Calculated properties

Q: What does SevenNet-l3i5 (machine-learned potential) give for Bi2CdK2Rb2 (space group R-3m) (+1% biaxial strain in the (10-10) plane)?
A: The strain energy E_s is 0.564 meV per atom and the average in-plane normal stress (+ tensile, − compressive) is 0.171 GPa.

Q: What does DFT-PBEsol give for Al2Ga3N4Sb (space group Cm) (+1% biaxial strain in the (001) plane) (remark: doubtful)?
A: The strain energy E_s is 1.756 meV per atom.

Task: estimate the EAM (force field) result for MoW2Ta3 (space group Cmmm) (+1% biaxial strain in the (100) plane).
Answer: strain energy E_s 3.919 meV per atom and average in-plane normal stress (+ tensile, − compressive) 3.698 GPa

Task: estimate the rigid-ion Morse (force field) result for MgZnO2 (space group P3m1) (+3% uniaxial strain along [11-20]).
Answer: strain energy E_s 2.704 meV per atom and applied uniaxial stress (σ > 0 for tension) 2.340 GPa

Task: estimate the PET-OMat-S (machine-learned potential) result for KPH (space group P1) (-1.5% uniaxial strain along [100]) (remark: doubtful: this method may have relaxed the cell to another structure than the given one).
Answer: strain energy E_s 0.202 meV per atom and applied uniaxial stress (σ > 0 for tension) -0.195 GPa

Q: What does OFR2 give for AlGa4In3As8 (space group Pm) (+2% biaxial strain in the (010) plane, other dimensions held)?
A: The strain energy E_s is 7.935 meV per atom and the average in-plane normal stress (+ tensile, − compressive) is 2.806 GPa.

Q: What does PET-OMAD-S (machine-learned potential) give for Au3Ni4In2 (space group C2/m) (+1% biaxial strain in the (001) plane)?
A: The strain energy E_s is 1.979 meV per atom and the average in-plane normal stress (+ tensile, − compressive) is 2.166 GPa.

Q: What does PET-OMAD-S (machine-learned potential) give for GaIn3AlN5 (space group R3m) (-2.25% uniaxial strain along [11-20], other dimensions held)?
A: The strain energy E_s is 5.402 meV per atom and the applied uniaxial stress (σ > 0 for tension) is -5.722 GPa.